a bilayer of H-MoSTe (S-Mo-Te from the bottom) on H-MoSTe (Te-Mo-S from the bottom) in AbA BaB stacking (stacking notation starts at the bottom, capitals mark anions) was studied in rev-vdW-DF2 (remark: not checked against measurements), where its energy of the valence band top measured from the vacuum level above equals -3.936 eV and its E<sub>CBM</sub> w.r.t. the vacuum above the top surface equals -3.604 eV.

AbC AcB-stacked SnSSe on ZrSe<sub>2</sub>, with SnSSe ordered S-Sn-Se from the bottom (stacking order: bottom → top, anions: uppercase, in-plane lattices: strained to match) was studied in HSE06 on r²SCAN+rVV10 geometries (remark: not checked against measurements), where its VBM at Γ relative to the vacuum level above equals -5.801 eV, its layer-resolved VBM weight (layer 1, numbered bottom to top) equals 100 %, its layer-resolved VBM weight (layer 2, numbered bottom to top) equals 0.00 %, its energy of the conduction band bottom at M with the top-side vacuum level set to zero equals -4.923 eV, its layer-resolved CBM weight (layer 1, numbered bottom to top) equals 1 % and its layer-resolved CBM weight (layer 2, numbered bottom to top) equals 99 %.

parallel bilayer GaS with AbbA BccB stacking (under a normal load of 1 GPa, stacking sequence read from the bottom, uppercase = anion) was studied in rev-vdW-DF2 (remark: not checked against measurements), where its energy of the valence band top measured from the vacuum level above equals -6.074 eV and its E<sub>CBM</sub> w.r.t. the vacuum above the top surface equals -4.098 eV.

SnS-type SiGeS<sub>2</sub> monolayer, SiS side up and GeS side down (after relaxation of an initially polar structure) was studied in HSE06 on r²SCAN+rVV10 geometries (remark: not checked against measurements; another form is lower than the polar one), where its VBM at Γ relative to the vacuum level above equals -5.992 eV and its CBM energy at 0.83 of the distance from Γ to Y, referenced to the top-surface vacuum level equals -3.820 eV.